ilmenite-type CdTiO₃; DFT-LDA (remark: doubtful: it includes the strain energy of another functional's geometry); ΔE relative to Pna21 -22.92 meV per atom